r2SCAN+rVV10 with HSE06 band edges run on Ba₂SiSe₄ (P2₁/m), potassium at the barium position, 2e site (0.3, 0.25, 0.58) (remark: further charges may be stable) finished: (0/-1) thermodynamic transition level above the valence band edge = 0.68 eV, (0/-1) thermodynamic transition level below the conduction band edge = 2.57 eV
HSE06 run on cubic boron nitride, silicon–sulfur complex (Si(B)–S(N)) finished: association energy ((S(N)–Si(B))•• formed from S(N)• + Si(B)•, positive means attraction) = -2.12 eV, association energy ((S(N)–Si(B))• formed from S(N)• + Si(B)×, positive means attraction) = -0.59 eV, association energy ((S(N)–Si(B))× formed from S(N)• + Si(B)′, positive means attraction) = 0.44 eV
r²SCAN run on GaAs (gallium arsenide), hydrogen–tellurium complex (Hᵢ–Te(As)) finished: association energy ((Te(As)–Hᵢ)•• formed from Te(As)• + Hᵢ•, positive means attraction) = -0.38 eV, association energy ((Te(As)–Hᵢ)× formed from Te(As)• + Hᵢ′, positive means attraction) = 0.77 eV
r2SCAN on a learned potential's paths run on Ag₂ZnSiS₄ (Pc), silver vacancy hopping, ion charge: 1, path: the easiest finished: migration barrier = 0.48 eV
r²SCAN run on Y₂FeCoSi₂ (P4̄m2), (001) facet, outermost layer Y, subsurface Si finished: on-site magnetic moment μ of the outermost Fe atoms = 1.18 μB, on-site magnetic moment μ of the outermost Co atoms = 0.95 μB
r²SCAN run on double perovskite LiLa₂OsO₆, (010) facet, outermost layer O, subsurface O finished: offset of occupied surface levels above the VB edge = 0.42 eV, tensile surface stress τ averaged over in-plane directions = -0.1 N/m
r2SCAN with HSE06 band edges run on rhombohedral BaTiO3 (R3m), interstitial Cr (remark: further charges may be stable) finished: E_ZPL (electron capture, initial charge +3) = 2.28 eV, lattice reorganization energy λ (e⁻ capture, initial q = +3) = 0.75 eV, mean energy of the phonons coupled to electron capture by a center of charge +3 = 72 meV, lower bound to the Huang-Rhys S factor for electron capture at a centre in charge state +3 = 10.4, classical CC-diagram barrier to nonradiative electron trapping by a defect of charge +3 = 0.78 eV, photoluminescence peak energy for radiative recombination of a conduction-band electron with the defect in charge state +3 = 1.53 eV
r²SCAN run on Ti₅Si₄ (P4₁2₁2), (110) facet, outermost layer half a plane of Ti, subsurface 2 Si finished: surface relaxation Δz of the outer Ti atoms (relative to the slab center, outward positive) = -0.19 Å
r²SCAN run on 4H-silicon carbide, carbon–carbon complex (Cᵢ–Cᵢ) finished: association energy ((Cᵢ–Cᵢ)•• formed from Cᵢ• + Cᵢ•, positive means attraction) = 3.20 eV, association energy ((Cᵢ–Cᵢ)• formed from Cᵢ× + Cᵢ•, positive means attraction) = 4.31 eV, association energy ((Cᵢ–Cᵢ)× formed from Cᵢ× + Cᵢ×, positive means attraction) = 4.94 eV
HSE06 run on chalcopyrite silver indium sulfide, sulfur-site vacancy (remark: further charges may be stable) finished: (+2/0) thermodynamic transition level above the valence band edge = 0.58 eV, (+2/0) thermodynamic transition level below the conduction band edge = 0.95 eV
r2SCAN on a learned potential's paths run on CaPtGe₂ (Immm), calcium vacancy hopping, path: the easiest finished: migration barrier = 2.38 eV
r2SCAN with HSE06 band edges run on SrAlF₅ (strontium aluminum fluoride) (P2₁/c), fluorine interstitial finished: E_ZPL (electron capture, initial charge 0) = 6.80 eV, lattice reorganization energy λ (e⁻ capture, initial q = 0) = 2.59 eV, mean energy of the phonons coupled to electron capture by a center of charge 0 = 45 meV, lower bound to the Huang-Rhys S factor for electron capture at a centre in charge state 0 = 57.8, classical CC-diagram barrier to nonradiative electron trapping by a defect of charge 0 = 1.71 eV, photoluminescence peak energy for radiative recombination of a conduction-band electron with the defect in charge state 0 = 4.21 eV